Simulation summary

According to r²SCANh, MnTa2O6 (P42/mnm) has a calculated energy band gap of 2.75 eV.

According to r²SCAN+rVV10, HgCdAs4O12 (C2/m, monoclinic) has a calculated density of 6.64 g cm⁻³, an energy relative to the most stable decomposition products of 2 meV/atom and an atomization energy per atom of 4.00 eV per atom.

At the r²SCAN+rVV10 level, Mg4In4SiTe12 (I-4) shows a formation enthalpy of -0.59 eV per atom.

At the r²SCAN level, LiZr2N3 (P-3m1) shows a calculated density of 5.39 g cm⁻³, an energy relative to the most stable decomposition products of 47 meV/atom and an atomization energy per atom of 6.20 eV per atom.

At the r²SCAN+rVV10 level, CsAc3Sb2S2 (R-3m) shows a volume of 36.9 Å³/atom.

At the r²SCAN level, ScFe2Ge (I4/mmm, tetragonal) shows a net spin moment of 1.22 μB/atom.

At the r²SCAN+rVV10 level, SbF5 (C2/c) shows a modulus of rigidity of 17 GPa and a tensile modulus of 40 GPa.

At the a constant relaxation time in r²SCAN with spin-orbit coupling level, 2H-MoTe2 (P63/mmc) (temperature: 300, doping: 20) shows a constant-relaxation-time thermoelectric power for 10²⁰ electrons/cm³ at 300 K of -204 μV/K and a thermopower at 300 K for hole doping of 10²⁰ cm⁻³ within the constant scattering time approximation of 210 μV/K.

At the r²SCAN level, Ca7La5Os4O24 (P1, triclinic) shows a calculated density of 6.54 g cm⁻³ and an atomization energy per atom of 6.13 eV per atom.

At the r²SCAN level, SrGa12O19 (P63mc, hexagonal) shows a modulus of rigidity of 83 GPa and a tensile modulus of 217 GPa.

According to r²SCAN, the (121) facet of BeGa2O4 (Pnma, orthorhombic) has a surface energy per unit area of 1.54 J m-2.

At the r²SCAN level, Ni2Th13O24 (P4/mmm) shows a calculated density of 9.93 g cm⁻³, an energy relative to the most stable decomposition products of 40 meV/atom, an atomization energy per atom of 7.83 eV per atom and a N(EF) of 0.04 per eV per atom.

According to r²SCAN, Y2Pt3Ga3 (Im-3m, cubic) has a volume of 19.8 Å³/atom.

According to HSE06, Al3AsP2 (Cmc21, orthorhombic) has a calculated minimum direct energy gap of 2.85 eV and a calculated band gap with SOC of 2.51 eV.

At the r²SCAN level, K24Ir8O33 (Fmm2, orthorhombic) shows a modulus of rigidity of 20 GPa and a tensile modulus of 51 GPa.

According to r²SCAN, BaSrOTe (P4/nmm, tetragonal) has a net spin moment of 0.00 μB/atom.

According to PBEsol, Ti8SnO (C2221, orthorhombic) has a net spin moment of 0.00 μB/atom.

At the r²SCAN+U level, the (010) facet of Cu2Ti3Ta2O13 (C2/c, monoclinic) shows a surface energy per unit area of 1.25 J m-2.

According to r²SCAN, a neutral vacant nitrogen site (VN) in CaHf2N2 (R-3m, rhombohedral) has a change in total cell magnetization due to one vacancy of 0.00 μ_B.

At the r²SCAN+rVV10 level, Sb4TeSe5 (Pmn21) shows a modulus of rigidity of 13 GPa and a tensile modulus of 35 GPa.

According to r²SCAN, Rb2K5Li5Ba5Zn6GeF36 (Cm, monoclinic) has a net spin moment of 0.00 μB/atom.

According to PBEsol, the (212) facet of ZrGaAl2 (P4/mmm, tetragonal) has a surface energy per unit area of 1.32 J m-2.

According to r²SCAN, ordered inverse spinel MgIn2O4 (P4122, tetragonal) has a calculated density of 6.04 g cm⁻³, an energy relative to the most stable decomposition products of 27 meV/atom and an atomization energy per atom of 4.69 eV per atom.

According to r²SCAN, Li2Sc3Zr5N9 (P2/m, monoclinic) has a B0 of 200 GPa.